First-principles data

- Ge(100)-(2×1) passivated with one Br per dimer atom (two per dimer), etch step (*Ge)GeBr3 + F(g) → *Ge• + GeBr3F(g) (F• breaking the last Ge-Ge back bond; once the site has reacted with 2 Br2), lateral cell area of 1.28 nm²: r2SCAN+rVV10 (remark: this method missed its lab check on barriers; includes the strain of a crowded layer; semilocal DFT tends to lower or remove radicals' barriers) activation barrier (from the adsorbed state) 0.06 eV, transition-state energy (relative to the separated reactants) -0.90 eV
- α-cristobalite SiO2(101) with 4.9 F per nm², etch step (*O)3SiF + H(g) → (*O)2SiF• + *OH (H• breaking the Si-O back bond, from the O side), 1.63 nm² cell: RPBE//r2SCAN+rVV10 (remark: r2SCAN+rVV10 missed its lab check on barriers; a lower path may exist; semilocal DFT tends to lower or remove radicals' barriers) activation barrier (from the adsorbed state) 1.49 eV, transition-state energy (relative to the separated reactants) 1.57 eV, reverse barrier 0.62 eV, overall barrier (largest rise from any state to a later one) 1.57 eV